{"formula": "interstitial O near the interface of amorphous Al2O3 on amorphous InGaZn4O7", "case": "0.6 Å into the amorphous InGaZn4O7 from interface 2, bonded to 1 In + 1 O + 1 Zn at charge 0, bonded to 1 Al + 2 In + 1 Zn at charge -2", "xc": "HISS", "remark": "one site in one model; a metastable level in HSE06; not converged with the cell's size; the same calculation in HSE06 missed its lab check", "-1/-2 trap level above the valence band edge of amorphous InGaZn₄O₇ [eV]": 1.91}
{"formula": "V_O + N near the interface of a-HfO₂ on a-InGaZn₄O₇", "case": "2.7 Å into the amorphous InGaZn4O7 from interface 1", "xc": "r2SCAN", "remark": "one site in one model; the glass itself may hold the carrier; the same calculation in HSE06 missed its lab check", "0/-1 trap level above the valence band edge of amorphous InGaZn₄O₇ [eV]": 1.17}